Q: What does HISS give for O vacancy near the amorphous Y2O3/amorphous SiO2 interface (0.7 Å into the amorphous Y2O3 from interface 1, at a site bonded to 1 Si + 3 Y) (remark: one site in one model; a nearby site is lower; a lower state of another sort isn't counted; a lower structure may be missing; the same calculation in HSE06 missed its lab check)?
A: The +2/+1 CTL referenced to the VBM of amorphous Y2O3 is 2.35 eV.